First-principles data

| compound | space group | functional | remark | formation enthalpy [eV/atom] |
|---|---|---|---|---|
| tetragonal SrRu2Ga2 | I4/mmm, No. 139 | DFT-LDA | - | -0.22 |
| monoclinic GeSi4C4Sn | Cm, No. 8 | LAK | doubtful: it includes the strain energy of another functional's geometry | 0.29 |